DFT results

## Fr₂Te₃ in #36, (110) face, 6.9 Å thick film
r²SCAN+D4 results
EA: 2.69 eV

## Na2TlAs in P21/m, (010) surface, 4.5 Å film
DFT (LDA) results
EA: 1.94 eV

## Mg₃Se₂Te in #9, (010) face, 19.4 Å thick film
hybrid DFT (HSE06) results
EA: 3.28 eV

## Cs₄RbCuSb₂ in #166, (101̄0) face, 9.1 Å thick film
HSE12 results
EA: 1.27 eV

## Cs₂Te₃ in #71, (100) face, 4.4 Å thick film
DFT (LDA) results
EA: 2.65 eV

## BaAgBiTe3 in P21/m, (010) surface, 4.5 Å film
HISS results
EA: 3.26 eV

## KCl₂ in #12, (010) face, 6.5 Å thick film
DFT-PBEsol results
EA: 3.31 eV

## Li₂CaI₄ in #12, (110) face, 17.3 Å thick film
LAK results
EA: 2.43 eV

## Ba₂CrO₃F in #129, (100) face, 7.9 Å thick film
DFT (r2SCAN) results
EA: 1.08 eV

## Ga2S3, Co substituting for Ga (6-fold site) in a sheet, 1 in 16
DFT (r2SCAN) results
remark: doubtful
EA: 4.96 eV

## LiSrBi in #129, (100) face, 9.6 Å thick film
DFT-PBEsol results
EA: 3.00 eV

## Ga₂TeSe in #12, atomically thin sheet, 1 layer thick
r²SCAN+rVV10 results
EA: 3.86 eV

## YScIn₂N₄ in #99, (110) face, 4.7 Å thick film
DFT (LDA) results
EA: 3.55 eV

## In₅GaAs₂Sb₄ in #5, (100) face, 13.4 Å thick film
DFT (LDA) results
EA: 4.49 eV

## NaAgN₂O₄ in #43, (100) face, 5.8 Å thick film
DFT-PBEsol results
remark: doubtful: the cells may differ in a second way, such as a distortion that only some of them made, so their differences needn't come from the stated change
EA: 3.67 eV

## Be4CdTe5 in I-4m2, (100) surface, 6.1 Å film
hybrid DFT (HSE06) results
EA: 3.96 eV